Computed values

With MACE-MPA-0 (machine-learned potential), we obtain for GeZr (space group #62) a formation energy of -0.82 eV per atom. Calculations on L10 NiFe (space group P4/mmm) with GGA-PBEsol yield a formation energy of -0.05 eV per atom. Calculations on InScTe3 (space group Cm) with PBE+D3(BJ) yield a formation energy of -0.69 eV per atom. With GGA-PBE, we obtain for InAuCuSb (space group P3m1) a formation energy of -0.12 eV per atom. With GGA-PBE, we obtain for A-type O₃Sc₂ (remark: doubtful: it includes the strain energy of another functional's geometry) a formation energy of -3.50 eV per atom. Experiment gives O3Sc2 (Ia-3) a formation enthalpy of -1908.7 kJ/mol (298 K). With PBE+D3(BJ), we obtain for NbS₄Se₂Sn₂ (space group #8) a formation energy of -0.62 eV per atom. With BLYP, we obtain for Au₂CuPt₃ (space group #12) (remark: doubtful: it includes the strain energy of another functional's geometry) a formation energy of 0.01 eV per atom. Calculations on B₂CSiZn (space group #31) with GGA-PBEsol yield a formation energy of 0.43 eV per atom. With PET-MAD-S 1.6 (machine-learned potential), we obtain for C₂Si (space group #156) a formation energy of 0.21 eV per atom. With GGA-PBE, we obtain for As₂In₃P (space group #156) (remark: doubtful: it includes the strain energy of another functional's geometry) a formation energy of -0.22 eV per atom. With PET-OMat-S (machine-learned potential), we obtain for N₅TaTi₂VZr (space group #44) a formation energy of -1.45 eV per atom. With RPBE, we obtain for L12 Pd3Sn (space group Pm-3m) a formation energy of -0.49 eV per atom. Calculations on GeSb2SeTe3 (space group R3m) with LDA+SOC (remark: doubtful: it includes the strain energy of another functional's geometry) yield a formation energy of -0.13 eV per atom. With AM05, we obtain for GeSi₂ (space group #156) (remark: doubtful: it includes the strain energy of another functional's geometry) a formation energy of 0.02 eV per atom. Calculations on WMoSi4 (space group Cmme) with WC (remark: doubtful: it includes the strain energy of another functional's geometry) yield a formation energy of -0.48 eV per atom. With PBE+D3(BJ), we obtain for ordered InP₀.₅Sb₀.₅ (space group #8) (remark: doubtful: it includes the strain energy of another functional's geometry) a formation energy of -0.09 eV per atom.